First-principles data

compound & case & method & remark & initial-state Bader charge of Zr (no core hole) [e] & Bader charge of Zr with the core hole (hole charge included) [e] & spread of the Zr 3d5/2 initial-state shifts across like atoms (highest minus lowest) [eV] \\
\hline
hydroxylated monoclinic ZrO$_2$(-111) surface (4.5 bridging OH/nm²) & surface Zr atom (bonded to 6 O, and to Cl of the adsorbate; 1.5 Å below the adsorbate-free surface's top heavy atom; one of 2 alike) beside intact adsorbed AlCl3, coverage = 0.75/nm2 & r2SCAN on r2SCAN+rVV10 geometries & a bond of the surface opens & 2.64 & 2.68 & 0.22 \\